Computed values

Formula; Symmetry; Case; Functional; Remark; Effective mass of electrons [mₑ]
CO; Pnma; at 0.5 GPa; mBJ; -; 1.74
H2CdF4; C2/m; at 5 GPa; TASK; -; 0.56
monoclinic C28H22O2S4; P2_1/c, No. 14; at 1 GPa; rVV10; doubtful: two programs disagree under rVV10; 2.23
monoclinic ordered WSe1.25Te0.75; Cm, No. 8; +3.6% axial strain along [010] at fixed cross-section; LDA; -; 0.48
rhombohedral ordered ZnSn0.5Si0.5O3; R3, No. 146; -; LDA; -; 0.25
C2I4O2Pt2; C2/c; -1.5% biaxial strain in the (001) plane; optB88-vdW; -; 2.05
orthorhombic ordered Sr0.5Ca0.5PdO3; Amm2, No. 38; -2.4% axial strain along [010] at fixed cross-section; LAK; doubtful; 1.37
monoclinic C6H9N3Se2; P2_1, No. 4; -; HSE06+D3(BJ); -; 1.52
GaAlBP3; Cm; -; PBEsol; -; 0.34
rhombohedral Ge4Sb2Se7; R-3m, No. 166; -; r2SCAN+rVV10; -; 0.17
rhombohedral Al4B3P3As4; R3m, No. 160; ε_[0001] = +0.75%, uniaxial; AK13; -; 0.23
trigonal Cd3Zn3SSe5; P3m1, No. 156; -; r2SCAN; -; 0.12
monoclinic C5H12N2S; P2_1/c, No. 14; at 1 GPa; HSEsol; doubtful; 3.08
Pb3ZnSTe3; R3m; -; PBEsol; -; 0.43
AlAsSiS; P3m1; -0.5% biaxial strain in the (0001) plane; r2SCAN+D3(BJ); -; 0.52
NaGaP; C2/m; -; r2SCAN; -; 0.20
tetragonal calcium tellurate; I4_1/a, No. 88; -; PBEsol; -; 0.41
trigonal PbHgZnSe3; P3m1, No. 156; -; AM05; -; 0.16
monoclinic ZnWS4; C2/c, No. 15; -; AK13; -; 0.44
wurtzite copper hydride; -; -; TPSS; -; 0.45
tetragonal rubidium tellurate; I4/mmm, No. 139; -; HSE12; -; 0.70
MgHg2Zn3Te6; Pmm2; at 1 GPa; HLE17; -; 0.11
trigonal ordered Mg0.5Cd0.5S; P3m1, No. 156; at the lattice parameters of MgZnS2; SCAN+rVV10; -; 0.23
monoclinic Ag4SiCS6; Pm, No. 6; -; r2SCAN; doubtful; 0.48